formula	case	functional	Hirshfeld charge on Ti [e]	minimum Hirshfeld charge on a single Cl atom [e]	highest Hirshfeld charge on any Cl atom [e]	Hirshfeld charge on the oxolane ligand [e]
gaseous TiCl4(thf)	name: tetrachloro(tetrahydrofuran)titanium	ωB97X-D3(BJ)	0.39	-0.17	-0.15	0.23